a-In-Ga-Zn-O (In:Ga:Zn = 5:1:6) containing an Cl_i defect, mean over sites / HSE06 (relaxed in HSE06) + transition-state theory with r2SCAN prefactors (remark: a learned potential made the glass; not checked against measurements; a lower hop is often missed; one hop doesn't show how mobile it is) / log10 of the Cl jump frequency per second via the lowest-barrier path, q = -1, at 100 °C -8.3 / log10 of the Cl jump frequency per second via the lowest-barrier path, q = -1, at 250 °C -2.1 / log10 of the Cl jump frequency per second via the lowest-barrier path, q = -1, at 400 °C 1.3